Simulation summary

compound  case  functional  remark  EB(C 1s) (adsorbate-free surface E_vac = 0, calibrated to one experimental line) [eV]
dried amorphous SiO2, with strained, exposed Si and 1.4 free OH per nm²  C atom (bonded to N and 2 C; C-N 1.38 Å, C-C 1.40 Å) of intact adsorbed benzotriazole, coverage 0.69 per nm²  r2SCAN ΔSCF on r2SCAN+rVV10 geometries  its lab check passed, but had no case like this; one small patch, and a learned potential made the glass; the surface is metastable, as it has a lower form  292.69